DFT results

[N12] Mo2H (C2/m, no. 12), in the V2H lattice: density of states within about 0.2 eV of the Fermi energy = 0.702 states/eV per atom, average Fermi velocity = 5.141 10⁵ m/s
[PBEsol] ScZn3 (P6_3/mmc, no. 194): density of states within about 0.2 eV of the Fermi energy = 0.484 states/eV per atom
[SCAN] beta-ditantalum hydride: density of states within about 0.2 eV of the Fermi energy = 0.487 states/eV per atom, average Fermi velocity = 5.583 10⁵ m/s
[WC] HfZrZn (P63/mmc): density of states within about 0.2 eV of the Fermi energy = 1.320 states/eV per atom
[HSE06] Ti3Au (P4/mmm, no. 123), +2% (001) biaxial strain: density of states within about 0.2 eV of the Fermi energy = 0.633 states/eV per atom, average Fermi velocity = 2.716 10⁵ m/s, strain energy per atom = 8.384 meV atom⁻¹, average in-plane normal stress (+ tensile, − compressive) = 3.282 GPa
[HSE06] BaPdGeSi2 (I4mm, no. 107): density of states within about 0.2 eV of the Fermi energy = 0.309 states/eV per atom
[mBEEF] TaNb2Mo3 (Cmmm, no. 65): density of states within about 0.2 eV of the Fermi energy = 0.565 states/eV per atom
[HISS] Sc3As2Bi (P-3m1, no. 164): density of states within about 0.2 eV of the Fermi energy = 0.161 states/eV per atom